First-principles data

a-SiO₂ with an OH site density of 4.1 sites/nm², MoO2Cl2 adsorbed on a full inhibitor layer of acetic acid (bound by AcOH + OH* → C2H3O2* + H2O; 3.4 per nm²), less one molecule per cell,, 1.45 nm² periodic slab, gas held at 10 Pa
functional: transition-state theory on ωB97M-V//r2SCAN+rVV10
remark: not checked against measurements; one patch of a glass that a learned potential made; the slab has a lower form; with estimated vibrations
log10 θeq of the intact molecule at 400 °C, neglecting reactions: -7.0